Computed values

wurtzite ZnO(10-10) bearing 11.9 F per nm² after fluorination, Cl atom (bonded to Hf, and to Zn of the surface) of intact adsorbed HfCl4, coverage 0.75 per nm² by r²SCAN ΔSCF on r²SCAN+rVV10 geometries (remark: its lab check passed, but had no case like this; the surface is metastable, as it has a lower form; at best metastable, as a reacted form is lower; a bond of the surface opens) → Cl 2p3/2 binding energy (referenced to the vacuum level of the adsorbate-free surface, calibrated to one measured line) 205.84 eV
reaction Co(Me-amd)2* → Co(CH3NC(CH3)NCH2)(Me-amd)* + H* on Co/Si-terminated CoSi(100) precovered with 2.6 Me-amd per nm², 1.56 nm² cell, Me-amd: N,N'-dimethylacetamidinate by harmonic transition-state theory on rev-vdW-DF2 (remark: this method missed its lab check on clean surfaces' barriers; the surface itself rearranges; the layer rearranges into a higher form than its reference, and a lower one may exist; any barrier to entering the layer is left out; may be too fast, as any rise to the separated fragments isn't counted) → log10 of the reactive sticking probability at 300 °C, assuming no blocking by the layer -8.0
Ni(PF3)4 adsorbed on Ni/Si-terminated NiSi(111) precovered with 7.8 Ni per nm², 1.54 nm² cell by optB88-vdW//rev-vdW-DF2 (remark: the same calculation in rev-vdW-DF2 missed its lab check on clean surfaces; an adsorbed state may be short-lived; it binds differently on the clean surface) → change in adsorption energy relative to the clean surface (positive = weaker binding) -0.26 eV
zinc-blende GaP (F-43m), Re on Ga's site, in its lowest form at each charge by r2SCAN meta-GGA (remark: not checked against measurements) → isotropic elastic dipole in charge state 0 (positive for lattice expansion) -0.8 eV